Calculated properties

Calculations on Pt_Si-As_Si in silicon (charge -1, spin 1, about C3v symmetry, nucleus: Si with 4 Si at 2.35 to 2.36 Å, 5.99 Å from the atom with the most spin, mean of 3 alike) with DFT-HSE06 (remark: the ground state is unsure; sensitive to the k-mesh; rough, as it's sensitive to the k-mesh; the isotropic part lacks core polarization) yield an A_iso(²⁹Si) of -5.75 MHz and a ²⁹Si dipolar hyperfine coupling T (A∥ = a_iso + 2T) of -0.87 MHz.
Calculations on Cl on C's site next to interstitial H in 4H-SiC in P63mc (4H polytype, charge +1, spin 1/2, on the quasi-cubic site of C, about C1 symmetry, nucleus: Si with 4 C at 1.89 to 1.90 Å and 1 Si at 2.61 Å, 2.61 Å from the atom with the most spin) with DD-PBE0 on HSE06 geometries (remark: the isotropic part lacks core polarization) yield an A_iso(²⁹Si) of -28.1 MHz and a ²⁹Si dipolar hyperfine coupling T (A∥ = a_iso + 2T) of -2.21 MHz.